Calculated properties

compound; symmetry; case; functional; remark; e²qQ/h (⁹¹Zr) [MHz]
monoclinic zirconium dioxide; No. 14; pair made of a substitutional Nb impurity at the Zr site and the H interstitial, charge +1, spin 1/2, about C1 symmetry, nucleus: Zr with 7 O at 2.05 to 2.26 Å, 3.41 Å from the atom with the most spin; DD-PBE0 on HSE06 geometries; not checked against measurements; -24.9